First-principles data

Compound	Space group	System	Functional	Remark	Result
monoclinic CaSe₆Y₅(010) surface	C2/m	film 6.0 angstroms in thickness	r²SCAN	-	mean density of states in a window of roughly ±0.2 eV centred on EF 0.699 states/eV per atom
hexagonal PbYbZn	P6₃mc	-	r²SCAN	doubtful	mean density of states in a window of roughly ±0.2 eV centred on EF 0.961 states/eV per atom
Hf2ZrCoCu2Al3	Amm2	(110) surface, 5.6 Å film	WC	-	mean density of states in a window of roughly ±0.2 eV centred on EF 0.848 states/eV per atom
ScPd7Ga2	I4/mmm	(100) surface, 8.0 Å film	PBEsol	-	mean density of states in a window of roughly ±0.2 eV centred on EF 0.366 states/eV per atom
IrCo7Ni2	C2/m	(100) surface, 12.5 Å film	r²SCAN	-	mean density of states in a window of roughly ±0.2 eV centred on EF 0.974 states/eV per atom; electron spin polarization in an energy window around EF -61.57 %; maximum local spin moment 2.102 μB
tetragonal RuSb₂Sr(100) surface	P4/nmm	film 8.7 angstroms in thickness	r²SCAN+D3(BJ)-ATM	-	mean density of states in a window of roughly ±0.2 eV centred on EF 0.849 states/eV per atom
NiCu3	P-6m2	-	PBEsol+SOC	-	mean density of states in a window of roughly ±0.2 eV centred on EF 0.536 states/eV per atom; maximum local spin moment 0.001 μB
RuNi2Cu2Al5	P4/mmm	(110) surface, 8.4 Å film	r²SCAN	-	mean density of states in a window of roughly ±0.2 eV centred on EF 0.397 states/eV per atom
rhombohedral CGe₉(112̄0) surface	R3m	film 7.8 angstroms in thickness	vdW-DF3-opt2	-	mean density of states in a window of roughly ±0.2 eV centred on EF 0.251 states/eV per atom
EuGa2Al2	I4/mmm	(100) surface, 8.4 Å film	r²SCAN	doubtful	mean density of states in a window of roughly ±0.2 eV centred on EF 0.456 states/eV per atom
orthorhombic Ga₂PdY	Cmcm	-	vdW-DF2	-	mean density of states in a window of roughly ±0.2 eV centred on EF 0.460 states/eV per atom
tetragonal MgNiPt₂(100) surface	I4/mmm	film 7.8 angstroms in thickness	r²SCAN	-	mean density of states in a window of roughly ±0.2 eV centred on EF 0.595 states/eV per atom; maximum local spin moment 1.119 μB
trigonal Cu₃Ga₂Pd₄(101̄0) surface	P3̄m1	film 7.2 angstroms in thickness	PBEsol	-	mean density of states in a window of roughly ±0.2 eV centred on EF 0.375 states/eV per atom
CuRh₃Ti₂	-	(101̄0)-cut slab, ~7 Å thick ({211} of the parent cubic lattice), outermost Cu replaced by Ag	BEEF-vdW	-	mean density of states in a window of roughly ±0.2 eV centred on EF 0.859 states/eV per atom
cubic AgMgPdY	F4̄3m	-	PBEsol	-	mean density of states in a window of roughly ±0.2 eV centred on EF 0.628 states/eV per atom; average electron speed at the Fermi level 6.065 10⁵ m/s; Voigt–Reuss–Hill shear modulus 20.51 GPa; isotropic Young's modulus in the Voigt–Reuss–Hill (VRH) scheme 57.00 GPa; C11 113.2 GPa; C12 72.40 GPa
orthorhombic Cu₅Sn(100) surface	Cmmm	film 3.8 angstroms in thickness	WC	-	mean density of states in a window of roughly ±0.2 eV centred on EF 0.348 states/eV per atom
tetragonal PdSb₂Zr	P4/nmm	-	HSE06	-	mean density of states in a window of roughly ±0.2 eV centred on EF 0.288 states/eV per atom
monoclinic Ag₂Pd₅(001) surface	C2/c	film 3.6 angstroms in thickness	HSE06	-	mean density of states in a window of roughly ±0.2 eV centred on EF 0.711 states/eV per atom
tetragonal CaPd₄Sn₂(101) surface	I4/mcm	film 5.8 angstroms in thickness	optPBE-vdW	-	mean density of states in a window of roughly ±0.2 eV centred on EF 0.421 states/eV per atom
AuIn₂Ni	-	(112̄0)-cut slab, t ≈ 8 Å, outermost In atoms replaced with Ag	MGGAC	-	mean density of states in a window of roughly ±0.2 eV centred on EF 0.392 states/eV per atom
trigonal CeCu₂LiP₂(112̄0) surface	P3̄m1	film 4.0 angstroms in thickness	PBEsol+SOC	-	mean density of states in a window of roughly ±0.2 eV centred on EF 1.512 states/eV per atom; maximum local spin moment 0.777 μB; highest atom-resolved orbital moment mL in absolute value 0.581 μB
TiPd	-	(100) film, about 11 Å thick, with Ni for the outermost Pd	PBEsol	-	mean density of states in a window of roughly ±0.2 eV centred on EF 1.302 states/eV per atom
tetragonal CoCu₂Pt(110) surface	P4mm	film 3.8 angstroms in thickness	PBEsol	-	mean density of states in a window of roughly ±0.2 eV centred on EF 0.916 states/eV per atom; maximum local spin moment 1.961 μB
TiW3N4	Imm2	-	PBEsol	-	mean density of states in a window of roughly ±0.2 eV centred on EF 0.380 states/eV per atom